Computed values

GGA-PBEsol run on polar orthorhombic (Pca21) HfO2 with Nb on 12.5% of the cation sites and N on 6.25% of the anion sites, stress-free, one quasi-random Hf28Nb4O60N4 cell, lowest unconstrained path found for polarization reversal in 32 formula units (remark: not checked against measurements) finished: ferroelectric switching barrier = 58.4 meV per formula unit
r²SCAN+rVV10 run on indium-doped wurtzite GaN (8.33% of cation sites), (0001) film, +3% biaxial strain, one Ga₄₄In₄N₄₈ SQS finished: density = 5.987 g/cm^3, effective polar optical phonon frequency in the plane normal to c = 501 cm⁻¹, effective frequency of polar phonons polarised along c = 498 cm⁻¹
r²SCAN run on amorphous InGaZnO₄ with a low mass density of 5.24 g cm⁻³, O atom (bonded to 2 In and 3 Zn; to 2 In and 2 Zn without the defect; 3.80 Å from the defect) at an O vacancy (charge +2; the missing O was bonded to 1 In, 1 Ga and 2 Zn; nearest metals In at 2.3 Å, Zn at 2.4 Å, Zn at 2.5 Å, Ga at 2.8 Å and Zn at 3.4 Å) (remark: not checked against measurements; a learned potential made the glass; without the cell's charged background, about 0.2 eV higher per unit of positive charge; with the core hole its sign may differ) finished: initial-state O 1s core-level binding energy shift relative to the O average in the defect-free film = 0.25 eV, O 1s binding energy shift without final-state effects, relative to the same atom in the absence of the defect = 0.14 eV
PBEsol at r²SCAN's lattice run on β-Si₃N₄, Hf at the Si position next to C at the Si position, C1-symmetric defect with net charge +1 finished: average C–N bond length over 3 bonds to the defect C = 1.371 Å
PBEsol ΔSCF on r²SCAN+rVV10 geometries run on OH-terminated m-HfO₂(-111) (terminal OH: 2.3 nm⁻², bridging OH: 2.3 nm⁻²), Hf atom (in C7H11HfN; bonded to N and 5 C, and to 4 O of the surface) of the adsorbed product of the step O-H* + O-Hf(C5H5)(NMe2)2* → (O)2Hf(C5H5)(NMe2)* + HNMe2 (earlier: HfCp(NMe2)3 binds at O-H and loses NMe2 as HNMe2), 0.76 nm⁻² coverage (remark: its lab check passed, but had no case like this; its calibration, in a metal, may not carry over; the product may have lower forms; less sure for a transition metal in a compound) finished: Hf 4f7/2 core ionization energy (relative to the vacuum level of the surface with no adsorbate, calibrated using one experimental peak) = 20.54 eV
HSE06 on r²SCAN geometries run on amorphous gallium-zinc oxide (2:1 Ga:Zn), Zn atom (neighbours O at 1.91, 1.93, 1.94 and 2.03 Å; nearest metal Zn at 2.91 Å; 4.03 Å from the defect) at interstitial H (charge 0; as H on metal; nearest metals Zn at 1.7 Å, Zn at 1.8 Å, Zn at 2.1 Å, Ga at 3.3 Å and Ga at 3.5 Å) (remark: a learned potential made the glass; the isotropic part lacks core polarization; this form is never the stable one in HSE06) finished: Fermi contact term a_iso for ⁶⁷Zn = -11.9 MHz, ⁶⁷Zn hyperfine principal value (smallest in magnitude) = -9.9 MHz, ⁶⁷Zn hyperfine tensor eigenvalue of second-largest magnitude = -11.9 MHz, principal ⁶⁷Zn hyperfine coupling constant of largest magnitude = -14.0 MHz
PBEsol ΔSCF on r²SCAN+rVV10 geometries run on bare anatase-phase TiO₂ (101) substrate, surface Ti atom (bonded to 5 O, and to Cl of the adsorbate; 0.5 Å below the adsorbate-free surface's top heavy atom; one of 3 alike) beside the adsorbed product of the step HfCl3* → HfCl2* + Cl* (earlier: HfCl4 dissociates at its bond to Cl), 0.86 nm⁻² coverage (remark: its lab check passed, but had no case like this; its calibration, in a metal, may not carry over; the product may have lower forms; less sure for a transition metal in a compound) finished: Ti 2p3/2 core ionization energy (relative to the vacuum level of the surface with no adsorbate, calibrated using one experimental peak) = 462.74 eV
r²SCAN run on Al₂NiSc (Cmcm, orthorhombic) (remark: not checked against measurements) finished: ρ₀λ product along a (constant mean free path approximation) = 11.7 ×10⁻¹⁶ Ω m², ρλ along the b axis at constant λ = 16.3 ×10⁻¹⁶ Ω m², ρλ along the c axis at constant λ = 24.2 ×10⁻¹⁶ Ω m², product of bulk resistivity and electron mean free path, averaged over current directions, with constant mean free path = 15.9 ×10⁻¹⁶ Ω m²
r²SCAN run on one added water molecule (whole or as two hydroxyls) in amorphous In-Ga oxide (In:Ga = 1:2), at a site beside a void where it rests at charge 0 as two hydroxyls, with O bonded to Ga at 1.85 Å, Ga at 2.02 Å, and O bonded to Ga at 1.84 Å, Ga at 1.87 Å (remark: a learned potential made the glass; not checked against measurements, and a related check on crystals missed; one site in one model) finished: ΔE(molecule → 2 OH) = -1.35 eV
ωB97M-V/C-PCM//B3LYP-D4 with no outer waters run on formation of dissolved [Mg(HPO₄)(H₂O)₅] from [Mg(H₂O)₆]²⁺ and HPO₄²⁻ in water with release of H₂O, ligand, in any protonation state: phosphate (remark: the same calculation in ωB97M-V/SMD missed its lab check) finished: binding constant expressed as log10 K at 25 °C = 19.0
B3LYP-D4/C-PCM run on the second transition state in the aqueous cleavage of the Si-F bond of SiH3-F by acid hydrolysis with H3O⁺, 3 further explicit waters, etchant at 1 mol/L, associative path; at this point: Si-F breaks and H transfer finished: r(Si–F_leaving) = 2.116 Å, magnitude of the imaginary wavenumber = 167 cm⁻¹
binary-encounter-Bethe (BEB) theory on Hartree-Fock orbitals with an ωB97M-V threshold run on gaseous MoOCl4, name: tetrachlorooxomolybdenum (remark: not checked against measurements; Hartree-Fock's electronic state may differ from DFT's) finished: total ionization cross section at an incident electron energy of 12 eV = 0.0980 Å², total ionization cross section at an incident electron energy of 15 eV = 1.27 Å², total ionization cross section at an incident electron energy of 20 eV = 4.96 Å², total ionization cross section at an incident electron energy of 30 eV = 10.4 Å², total ionization cross section at an incident electron energy of 50 eV = 15.0 Å², total ionization cross section at an incident electron energy of 70 eV = 16.1 Å²
r²SCAN+rVV10 run on vacancy-compensated ZrO₂:Y (space group Pca21, 12.5 at.% Y on a cation basis, 3.12% of O sites empty, dopants filling neighboring cation planes ⊥ c in turn), zero external stress, Zr₂₈Y₄O₆₂ periodic cell, one domain, index 1 for the long axis and 3 for the polar axis, pointing along P relative to fluorite (remark: the polar phase is strongly distorted) finished: C33 (clamped-ion) = 434 GPa
LDA on r²SCAN+rVV10 geometries run on substrate-free ZrO₂ film with a thickness of 8 cation layers, cut parallel to the (101) plane of the polar Pca21 crystal, polar along c, each face carrying 1 NH₃ per 37 Å² surface cell (remark: not checked against measurements; includes the effect of the field from its faces' net charge; it may have no barrier to the lower form; only metastable) finished: slab energy in excess of the bulk crystal and free NH₃ at 0 K, divided by the total area of both surfaces = 1.293 J m-2, excess energy over the bulk monoclinic (P21/c) polymorph and free NH₃ molecules at 0 K = 414.0 meV per cation, average adsorption energy E_ads per NH₃ molecule, referenced to the clean slab (negative if favourable) = -1.690 eV
PW6B95-D3(BJ)//ωB97X-D3(BJ) run on TiCl₃ + HCl abstraction channel of the gas-phase H + TiCl₄ reaction (remark: the same calculation in ωB97M-V missed its lab check on transition metals' reaction enthalpies) finished: ΔH of reaction at 298 K = -67.7 kJ mol⁻¹
RPBE run on a Si dangling bond (backed by three O) near the interface of SiO2 on Si0.75Ge0.25(001) strained to Si, 3.6 Å into the amorphous SiO2 from interface 2, total charge 0, reaction: Si-H + HF → Si-F + H2 (remark: one path at one site in one model; not checked against measurements) finished: activation energy of the forward reaction = 1.55 eV